Simulation summary

## an interstitial O2 molecule in amorphous In-Zn oxide (In:Zn = 1:2), at a site beside a void where it rests at charge 0 as a triplet O2 molecule, with O bonded to In at 2.38 Å, and O bonded to In at 2.57 Å
HISS results
remark: a learned potential made the glass; not checked against measurements, and a related check on crystals missed; one site in one model
transition level below conduction band (0/-2): 0.99 eV
transition level below conduction band (0/-1): 1.48 eV
transition level below conduction band (-1/-2): 0.50 eV